With r2SCAN, we obtain for single-layer In2S3 with an α-In2Se3-type structure (at -4% biaxial strain, in a form that is polar, but stacked as AbBaC, on the polar form's lattice) (remark: not checked against measurements) an energy relative to the polar form of 8.94 meV per 5-atom cell.
With PBEsol, we obtain for a nearest-neighbor v_Al–Mn_Al pair in fcc aluminum (at the global minimum of its migration energy profile) (remark: a rival form or path lies close; this method missed its lab check) a lowest principal value of the elastic dipole (positive if it expands the crystal) of -8.0 eV, a middle principal value of the elastic dipole (positive if it expands the crystal) of -8.0 eV and a highest principal value of the elastic dipole (positive if it expands the crystal) of -7.5 eV.
With HSE06 on r²SCAN+rVV10 geometries, we obtain for wurtzite AlN with 16.7% In on the cation sublattice ((0001)-oriented film at -1% biaxial strain, single Al40In8N48 special quasirandom structure) (remark: this method missed its lab check) a computed band gap (counting any defect levels) of 4.26 eV.
With PBEsol on rescaled r²SCAN geometries, we obtain for interstitial chlorine (Cl_i) diffusion in AuAl2 (purple plague) (Fm-3m, no. 225) (remark: not checked against measurements; the barrier differs much at the rougher settings that chose the path; reaching this path from the most stable site may cost more) a migration barrier for diffusion in three dimensions (without zero-point energy) of 0.22 eV and a migration barrier for diffusion in three dimensions (with zero-point energy from r2SCAN) of 0.23 eV.
Calculations on a H_i center in hafnon (hafnium silicate) (charge +1, atom: Hf with 8 O at 2.04 to 2.29 Å and 1 H at 2.53 Å, 2.5 Å from the defect) with r2SCAN yield a Bader charge of Hf (ground state) of 2.72 e and a change in the Bader charge of Hf (from the perfect crystal) of -0.02 e.
Calculations on CH3C(CH2)CH2/Mo(111) with RPBE//rev-vdW-DF2 (remark: the same calculation in rev-vdW-DF2 missed its lab check) yield a formation energy (against CH4(g) and H2(g)) of 3.60 eV.
Calculations on an unsupported (-111) nanosheet comprising 5 cationic layers of m-ZrO2 (P21/c) (3 HCl(ads) per side per cell, cell area 44 Å²) with PBEsol on r²SCAN+rVV10 geometries (remark: not checked against measurements; sensitive to the arrangement of H) yield a magnitude of the difference between its faces' vacuum levels of 0.00 eV.
Calculations on a Ru_i center in wurtzite gallium nitride (net magnetization 0 μB (q = +2), 1 μB (q = +1)) with HSE06 (remark: one charge is never the lowest (negative U); from an extrapolated curve; such values missed their lab check) yield a relaxation energy (charge +1, from the geometry of charge +2) of 0.88 eV and a Huang Rhys factor (charge +1, from the geometry of charge +2) of 26.
Calculations on the Si-terminated NbSi2(10-12) surface with one Si atom at 0.4 Å depth replaced by Ta with rev-vdW-DF2 (remark: this method missed its lab check on pure metals) yield a substitution energy (Ta taken from solid Ta, Si returned to solid Si) of 2.04 eV and a segregation energy (from the like site 4.1 Å deep, negative if this site is favored) of 0.23 eV.
With r²SCAN+rVV10, we obtain for Gd,F-codoped t-Hf0.5Zr0.5O2 (P42/nmc) with 3.12% Gd on the cation sublattice and 1.56% F on the anion sublattice (zero external stress, random alloy modelled by one Zr16Hf15GdO63F SQS) (remark: this method missed its lab check; functionals disagree widely) a mean static permittivity (at fixed strain) of 66.0, a lowest principal static permittivity (at fixed strain) of 18.1, a middle principal static permittivity (at fixed strain) of 84.8 and a highest principal static permittivity (at fixed strain) of 95.0.
Calculations on tricarbonyl(trimethylenemethane)ruthenium adsorbed on a full inhibitor layer of acetic acid (bound by AcOH + OH* → C2H3O2* + H2O; 5.4 per nm²) on OH-terminated amorphous Al2O3 (7.2 OH nm⁻²) (1.11 nm² surface unit cell) with HSE06-D3(BJ)//r²SCAN+rVV10 (remark: not checked against measurements; one patch of a glass that a learned potential made; the reference layer relaxed to a lower form; the slab has a lower form) yield a molecular adsorption energy (negative if bound) of -0.51 eV.
Calculations on gaseous SnH3Me with PBE0-D3(BJ) yield a dipole moment of 0.78 D, a HOMO energy of -8.41 eV, a computed HOMO-LUMO gap of 8.12 eV, a zero-point energy of 146.8 kJ/mol, a standard entropy at 298 K of 284 J/(mol K) and a harmonic wavenumber of the strongest infrared band of 1931 cm-1.
With HSE06, we obtain for a Ni_i center in 4H-silicon carbide (P63mc, no. 186) (most stable geometry for each charge state) (remark: not checked against measurements) a transition level above valence band (+1/0) of 0.69 eV, a pressure coefficient of the transition level's height above the valence band (+1/0) of -7 meV/GPa and a pressure coefficient of the transition level's depth below the conduction band (+1/0) of 9 meV/GPa.
Calculations on a 4-atom Al cluster on bare tetragonal W2N(001), of the β-Mo2N type (unreacted with the surface) with RPBE (remark: the same calculation in r2SCAN+rVV10 missed its lab check; the surface is metastable, as it has a lower form) yield an energy of the heaped or upright form less the flat-lying form of 1.07 eV.
With ωB97X-D3(BJ), we obtain for gaseous Ni(CO)2(NMe3) (name: dicarbonyl(trimethylamine)nickel) a zero-point energy of 3.792 eV.
With rev-vdW-DF2, we obtain for benzene adsorbed on bare C54-TiSi2(001) (molecular adsorption, coverage 0.64 nm⁻²) (remark: not checked against measurements; the thin slab distorts; the surface is metastable, as it has a lower form) an adsorption energy (negative if bound) of -0.70 eV.